Computed values

intermetallic SrMg₆Zn₂ (P4/mmm) | r²SCAN+rVV10 | volume per atom: 23.2 Å3/atom
indium vanadium oxide (In₃VO₆) (Ia-3) | r2SCAN | volume per atom: 12.4 Å3/atom
ZrTl₂SeS₂ (P2₁/m) | HSE06+D3 | volume per atom: 25.1 Å3/atom
calcium palladium arsenide (Ca₃Pd₄As₄) (Immm) | r2SCAN | volume per atom: 19.0 Å3/atom
Ag8Hf4TaO4(PO4)7 (P1) | r²SCANh | volume per atom: 14.6 Å3/atom
Sc7HfB16 (P6/mmm) | r2SCAN | volume per atom: 10.0 Å3/atom
lanthanum tin oxide (La₄SnO₈) (C2/m) | r²SCAN+U+rVV10 | volume per atom: 15.5 Å3/atom
K₂P₂S₆ (Immm) | r²SCAN+rVV10 | volume per atom: 25.2 Å3/atom